Calculated properties

| Compound | Symmetry | System | Functional | Net spin moment of the cell [μB] | Largest spin moment on one atom [μB] |
|---|---|---|---|---|---|
| Ba₂SrTi₃O₉ | Pm | iron substituting for titanium (site 1 of 2), substitution level 1/6 | r2SCAN meta-GGA | 3.999 | 3.321 |
| MgCdSn₂O₆ | R3 | aluminum substituting for tin (site 2 of 2), Al doping level: 25% | DFT (PBEsol) | 1.001 | 0.109 |
| Sb2Ge3O9 | - | Al substituting for Ge in a sheet, 1 in 6 | DFT (PBEsol) | 1 | 0.187 |
| LiNbO3-type manganese metatitanate | - | magnesium substituting for manganese, substitution level 1/8 | DFT (PBEsol) | 5 | 4.193 |